DFT results

DFT-PBEsol gives Y-doped wurtzite AlN with Y on 8.33% of cation sites, filling adjacent (0001) planes one after another (free of stress, Al44Y4N48 per cell, coherent 180° polarization switching through the hexagonal layered form) (remark: not checked against measurements) an energy barrier for polarization reversal of 186.7 meV per formula unit and an energy difference between the reversed and initial states at fixed dopant positions of 0.0 meV per formula unit.
DFT-r2SCAN predicts that Pca2₁ HfO2 with 6.25% Y on cation sites, compensated by vacancies on 1.56% of O sites (Hf30Y2O63 SQS (one configuration), (001) film strained biaxially by +1%, collective polarization reversal with role reversal of polar and spacer layers) (remark: not checked against measurements) has an energy barrier for polarization reversal of 27.0 meV per formula unit, an energy difference between the reversed and initial states at fixed dopant positions of 12.8 meV per formula unit and a P_s = ΔP/2 along the c axis of 43.4 μC/cm2.
HSE06 on r²SCAN+rVV10 geometries gives wurtzite AlN alloyed with Mg and Zr at 16.7% and 16.7% of the cation sites, respectively (ε = -2% (biaxial), (0001) film, Al32Mg8Zr8N48 SQS supercell, collective wurtzite-to-wurtzite inversion via the layered-hexagonal geometry) (remark: not checked against measurements) an energy barrier for polarization reversal of 387.7 meV per formula unit.
HSE06 on r²SCAN+rVV10 geometries predicts that Hf0.5Zr0.5O2:(Y,H) in the polar Pca2₁ phase, 6.25% cation-site Y and 3.12% anion-site H (stress-free, single Hf15Zr15Y2O62H2 special quasirandom structure, collective polarization reversal through the Pbcm intermediate with oxygen crossing the cation planes) (remark: not checked against measurements) has an energy barrier for polarization reversal of 172.2 meV per formula unit.